magnesium oxide, (B_Mg + Li_Mg) complex, lowest formation energy configuration for each q; DD-r2SCAN (remark: not checked against measurements); ΔV_rel (q = +1, EF = EV) 1.8 Å^3; Ω_rel for q = +1 with EF at the conduction-band minimum 12.2 Å^3
baddeleyite (zirconia), (C_O + Y_Zr) complex, lowest formation energy configuration for each q; r²SCAN (remark: not checked against measurements); ΔV_rel (q = +3, EF = EV) 15.6 Å^3; Ω_rel for q = +3 with EF at the conduction-band minimum 15.9 Å^3; strain derivative of the defect formation energy, dE_f/dε, for biaxial tension in the (001) plane, q = +3, EF at the VBM -82 meV/%; strain sensitivity of the charged-state formation energy at the VBM, q = +3, uniaxial tensile stress along [100], signed per unit tensile strain -78 meV/%
cubic boron arsenide (space group F-43m, no. 216), (As_B + V_B) complex, lowest formation energy configuration for each q; r²SCAN (remark: not checked against measurements); V_rel (q = 0) 13.4 Å^3; lower bound over defect orientations of the formation energy change per unit tensile biaxial strain in the (001) plane, defect charge 0 -212 meV/%; upper bound over defect orientations of the formation energy change per unit tensile biaxial strain in the (001) plane, defect charge 0 -119 meV/%; minimum ∂E_form/∂ε over orientations, uniaxial tension along [110] with lateral relaxation, charge state 0 -129 meV/%; dE_f/dε for uniaxial stress ∥ [110] (ε > 0 in tension, q = 0, max. over orientations) -25 meV/%
beta-Si3N4 (space group P63/m), interstitial Fe, in its lowest form at each charge; DD-r2SCAN (remark: not checked against measurements); V_rel (q = 0) 1.5 Å^3
Ti5Si3 (space group P63/mcm), B trapped at a vacancy of Ti, the lowest of the inequivalent Ti sites, B next to 1 Si and 8 Ti, one Si atom moved from its own site to a site of Ti; r²SCAN (remark: rough, from a coarse k-mesh); trace of the relaxation volume tensor -10.0 Å^3
ZrSi2 (space group Cmcm), F trapped at a vacancy of Si, the lowest of the inequivalent Si sites, F next to 2 Zr and 3 Si; r²SCAN (remark: rough, from a coarse k-mesh); trace of the relaxation volume tensor -1.2 Å^3
β-Ga2O3 (space group C2/m), Fe on Ga's site next to Zn on Ga's site, in its lowest form at each charge; HSE (remark: not checked against measurements); V_rel (q = 0) 1.5 Å^3
zinc-blende GaP (space group F-43m), Cd on Ga's site next to a vacancy of P, in its lowest form at each charge; DD-r2SCAN (remark: not checked against measurements); ΔV_rel (q = -1, EF = EV) -12.1 Å^3; Ω_rel for q = -1 with EF at the conduction-band minimum -9.3 Å^3; minimum dE_f/dε over defect orientations for biaxial tensile strain in the (001) plane, q = -1, EF at the VBM 56 meV/%; largest (most positive) strain derivative of the formation energy among defect orientations, (001) biaxial tension, charge state -1, Fermi level at the valence band maximum 124 meV/%; dE_f/dε for uniaxial stress ∥ [110] (ε > 0 in tension, q = -1, EF = E_VBM, min. over orientations) -16 meV/%; formation energy change per unit tensile strain under [110] uniaxial stress, highest value over orientations, q = -1, EF at the valence band maximum 71 meV/%
gallium nitride, (Mn_Ga + Li_i) complex, lowest formation energy configuration for each q; r²SCAN (remark: the pair may not be bound; not checked against measurements); ΔV_rel (q = +2, EF = EV) 5.9 Å^3; Ω_rel for q = +2 with EF at the conduction-band minimum 17.3 Å^3; strain derivative of the defect formation energy, dE_f/dε, for biaxial tension in the (001) plane, q = +2, EF at the VBM -200 meV/%; dE_f/dε for uniaxial stress ∥ [100] (ε > 0 in tension, q = +2, EF = E_VBM, min. over orientations) -82 meV/%; formation energy change per unit tensile strain under [100] uniaxial stress, highest value over orientations, q = +2, EF at the valence band maximum -38 meV/%
rutile germanium dioxide, (Al_Ge + Ga_Ge) complex, lowest formation energy configuration for each q; HSEsol (remark: the pair may not be bound; not checked against measurements); ΔV_rel (q = -2, EF = EV) 3.7 Å^3; Ω_rel for q = -2 with EF at the conduction-band minimum -12.9 Å^3; strain derivative of the defect formation energy, dE_f/dε, for biaxial tension in the (001) plane, q = -2, EF at the VBM -87 meV/%; strain sensitivity of the charged-state formation energy at the VBM, q = -2, uniaxial tensile stress along [100], signed per unit tensile strain -23 meV/%
niobium nitride (space group P-6m2, no. 187), C diffusing interstitially, minimum-energy state with C replacing and expelling an N atom, at the highest saddle for diffusion within the (001) plane, 2 N around C; r²SCAN (remark: rough, from a coarse k-mesh); trace of the relaxation volume tensor 6.9 Å^3
diamond (carbon), (Be_C + S_C) complex, lowest formation energy configuration for each q; r²SCAN; V_rel (q = 0) 10.4 Å^3; slope of the defect formation energy versus biaxial strain in the (001) plane (tensile positive) for charge state 0 -522 meV/%; minimum ∂E_form/∂ε over orientations, uniaxial tension along [110] with lateral relaxation, charge state 0 -287 meV/%; dE_f/dε for uniaxial stress ∥ [110] (ε > 0 in tension, q = 0, max. over orientations) -228 meV/%